DFT results

We ran PBEsol+SOC on LaCrC2 (space group Amm2) and found that its electronic density of states near the Fermi level (within about 0.2 eV) is 0.382 states/eV per atom, its largest atomic spin magnetic moment is 1.435 μ_B and its magnitude of the largest atomic orbital magnetic moment is 0.009 μ_B.
When Fe2In3 (space group P-3m1) ((0001)-plane biaxial strain: -1%) is calculated with PBEsol+SOC, the electronic density of states near the Fermi level (within about 0.2 eV) is 0.595 states/eV per atom, the largest atomic spin magnetic moment is 2.177 μ_B and the magnitude of the largest atomic orbital magnetic moment is 0.095 μ_B.
We ran DFT (LDA) on Ni5GaP (space group P4/mmm) and found that its electronic density of states near the Fermi level (within about 0.2 eV) is 0.170 states/eV per atom.
We ran DFT-r2SCAN on Pt2Pd3Si4 (space group P3m1) (on the lattice of Pt2Ni3Si4) and found that its electronic density of states near the Fermi level (within about 0.2 eV) is 0.361 states/eV per atom.